Computed values

Formula  Space group  Theory  Remark  Formation energy [eV atom⁻¹]  measured
ZrBr4 (zirconium tetrabromide)  P2/c, no. 13  LDA  doubtful: it includes the strain energy of another functional's geometry  -1.71  ZrBr4 (cubic, Pa-3): formation enthalpy -759.8 kJ/mol (298 K)
hafnium titanium nitride (HfTiN2)  Pmma, no. 51  r2SCAN+SOC  -  -1.81  -
Ag2In2SeS3  Pm, no. 6  r2SCAN  -  -0.50  -
AgCuHgGeS4  I-4  MS1  doubtful: it includes the strain energy of another functional's geometry  -0.23  -
Na2CaGeCl6  R3, no. 146  PBEsol  -  -1.72  -
zirconium ruthenium cobalt phosphide (ZrRuCoP2)  I-4m2, no. 119  r2SCAN+rVV10  -  -0.90  -
intermetallic Co2Ga3  P-3m1, no. 164  SevenNet-l3i5 (machine-learned potential)  -  -0.33  -
BaScAgTeSe2  Cmc21  r2SCAN  -  -1.55  -
intermetallic LaAgZn2  F-43m, no. 216  PBEsol  -  -0.20  -
sodium calcium cesium chloride (NaCa2CsCl6)  R3, no. 146  r2SCAN  -  -2.52  -
Ni6Ge2Si  P-62m, no. 189  optPBE-vdW  doubtful: it relaxed to a cell whose proportions differ from the given one's by over 8%  -0.35  -
intermetallic TaAgZn2  P4mm, no. 99  PET-OMat-S (machine-learned potential)  -  0.05  -
RaSrMgMoO6  F-43m, no. 216  r2SCAN  -  -2.82  -
intermetallic AuLi4  I4/mmm, no. 139  r2SCAN  -  -0.26  -
cesium strontium tin selenide (Cs2SrSn2Se4)  C2/m, no. 12  PET-MAD-S 1.6 (machine-learned potential)  -  -1.26  -
intermetallic MoRu3  Pmmn, no. 59  r2SCAN  -  -0.04  -